Calculated properties

When dissociative ionization of gaseous Mo(CO)(PH3) to Mo(PH3)⁺ + CO + 2e⁻ by electron impact is calculated with B2GP-PLYP-D3(BJ)//ωB97X-D3(BJ) (remark: not checked against measurements; a ground state's spin is unsure; the neutral has a lower form), the thermochemical threshold energy at 0 K is 7.16 eV. We ran PBE0-D3(BJ)//ωB97X-D3(BJ) on the gas-phase dissociative electron attachment e⁻ + ZrMeCl2 → ZrMeCl⁻ + Cl (remark: not checked against measurements) and found that its thermochemical threshold energy at 0 K is 4.42 eV. When the gas-phase dissociative electron attachment e⁻ + ReO(OMe) → ReO⁻ + OCH3 is calculated with B2GP-PLYP-D3(BJ)//ωB97X-D3(BJ) (remark: not checked against measurements), the thermochemical threshold energy at 0 K is 3.30 eV. When the gas-phase electron-impact dissociative ionization Sn(SH) + e⁻ → Sn⁺ + SH + 2e⁻ is calculated with ωB97M-V//ωB97X-D3(BJ) (remark: not checked against measurements), the thermochemical threshold energy at 0 K is 10.01 eV. When the gas-phase dissociative ionization e⁻ + ClCO → CCl + O⁺ + 2 e⁻ is calculated with ωB97M-V//ωB97X-D3(BJ) (remark: not checked against measurements; unsure, as CCSD(T) disagrees), the thermochemical threshold energy at 0 K is 21.02 eV. We ran ωB97M-V//ωB97X-D3(BJ) on dissociative ionization of gaseous RuF(CO)4 by electron impact to give RuF(CO)3 + CO⁺ + 2 e⁻ (remark: not checked against measurements) and found that its thermochemical threshold energy at 0 K is 15.04 eV. When the gas-phase dissociative electron attachment e⁻ + BH(NMe2) → BH + NMe2⁻ is calculated with ωB97M-V//ωB97X-D3(BJ) (remark: not checked against measurements), the thermochemical threshold energy at 0 K is 4.11 eV. When the gas-phase dissociative ionization e⁻ + SeH(iPr) → Se(iPr) + H⁺ + 2 e⁻ is calculated with B2GP-PLYP-D3(BJ)//ωB97X-D3(BJ) (remark: not checked against measurements), the thermochemical threshold energy at 0 K is 16.70 eV. We ran B2GP-PLYP-D3(BJ)//ωB97X-D3(BJ) on the gas-phase dissociative electron attachment e⁻ + YCl2(OiPr) → YCl(OiPr) + Cl⁻ (remark: not checked against measurements) and found that its thermochemical threshold energy at 0 K is 1.73 eV. When Cl-atom loss on electron ionization of gaseous IrCl2 (products: IrCl⁺ + Cl + 2 e⁻) is calculated with PBE0-D3(BJ)//ωB97X-D3(BJ) (remark: not checked against measurements), the thermochemical threshold energy at 0 K is 12.98 eV. When e + Pt(PF3) → Pt+ + PF3- + e (ion-pair production, gas phase) is calculated with ωB97M-V//ωB97X-D3(BJ) (remark: not checked against measurements; unsure, as CCSD(T) disagrees; includes a large, rough spin-orbit shift), the thermochemical threshold energy at 0 K is 11.65 eV. We ran ωB97M-V//ωB97X-D3(BJ) on the Br-loss channel forming ReBr2⁻ in DEA to gaseous ReBr3 (remark: not checked against measurements) and found that its thermochemical threshold energy at 0 K is 0.17 eV. When the process TiCl(OH)(g) + e⁻ → Ti(OH)(g) + Cl⁺(g) + 2e⁻ is calculated with ωB97M-V//ωB97X-D3(BJ) (remark: not checked against measurements; a ground state's spin is unsure), the thermochemical threshold energy at 0 K is 18.18 eV. When the gas-phase dissociative ionization e⁻ + Ru(CO)3(PMe3) → Ru(CO)2(PMe3) + CO⁺ + 2 e⁻ is calculated with PBE0-D3(BJ)//ωB97X-D3(BJ) (remark: not checked against measurements), the thermochemical threshold energy at 0 K is 16.02 eV. When the gas-phase dissociative ionization e⁻ + SnCl3(OSiMe3) → SnCl3⁺ + OSiMe3 + 2 e⁻ is calculated with B2GP-PLYP-D3(BJ)//ωB97X-D3(BJ) (remark: not checked against measurements), the thermochemical threshold energy at 0 K is 12.67 eV. We ran B2GP-PLYP-D3(BJ)//ωB97X-D3(BJ) on the gas-phase dissociative electron attachment e⁻ + NbOBr2 → NbBr2 + O⁻ (remark: not checked against measurements) and found that its thermochemical threshold energy at 0 K is 6.17 eV. We ran CCSD(T)//ωB97X-D3(BJ) on the gas-phase ion-pair formation e⁻ + Ta(NtBu)H3 → TaH3⁻ + NtBu⁺ (rearranged) + e⁻ (remark: not checked against measurements) and found that its thermochemical threshold energy at 0 K is 12.11 eV. When the gas-phase dissociative ionization e⁻ + SiH2(iBu) → SiH2 + iBu⁺ (rearranged) + 2 e⁻ is calculated with CCSD(T)//ωB97X-D3(BJ) (remark: not checked against measurements), the thermochemical threshold energy at 0 K is 9.21 eV. We ran r2SCAN-D4//ωB97X-D3(BJ) on the gas-phase dissociative ionization e⁻ + CuCp(NCMe) → CuCp⁺ + MeCN + 2 e⁻ (NCMe: acetonitrile) (remark: not checked against measurements) and found that its thermochemical threshold energy at 0 K is 9.25 eV. When the gas-phase dissociative ionization e⁻ + TaCl4(NEt2) → TaCl4⁺ + NEt2 + 2 e⁻ is calculated with ωB97M-V//ωB97X-D3(BJ) (remark: not checked against measurements), the thermochemical threshold energy at 0 K is 10.46 eV. We ran ωB97M-V//ωB97X-D3(BJ) on the process ZrHCl(g) + e⁻ → ZrH(g) + Cl⁺(g) + 2e⁻ (remark: not checked against measurements; a ground state's spin is unsure) and found that its thermochemical threshold energy at 0 K is 18.26 eV. We ran r2SCAN-D4//ωB97X-D3(BJ) on dissociative ionization of gaseous ZrCl(OH)2 by electron impact to give ZrCl(OH) + OH⁺ + 2 e⁻ (remark: not checked against measurements; a ground state's spin is unsure) and found that its thermochemical threshold energy at 0 K is 18.57 eV. We ran PBE0-D3(BJ)//ωB97X-D3(BJ) on the gas-phase dissociative ionization e⁻ + HfF3(NMe2) → HfF3⁺ + NMe2 + 2 e⁻ (remark: not checked against measurements) and found that its thermochemical threshold energy at 0 K is 12.03 eV. When the Br-loss channel forming MnBr2⁻ in DEA to gaseous MnBr3 is calculated with r2SCAN-D4//ωB97X-D3(BJ) (remark: not checked against measurements), the thermochemical threshold energy at 0 K is 0.33 eV.